Simulation summary

crystal & case & theory & remark & result \\
\hline
rhombohedral BTO & Be$_{Ti}$ defect & DFT-r2SCAN & this charge state isn't settled & on-site magnetic moment of Be in the +1 charge state, integrated over the PAW sphere -0.01 Bohr magnetons \\
ζ-niobium(V) oxide & Be$_{Nb}$ defect & DFT-r2SCAN & this charge state isn't settled & on-site magnetic moment of Be in the +2 charge state, integrated over the PAW sphere 0.00 Bohr magnetons; on-site magnetic moment of Be in the 0 charge state, integrated over the PAW sphere -0.01 Bohr magnetons \\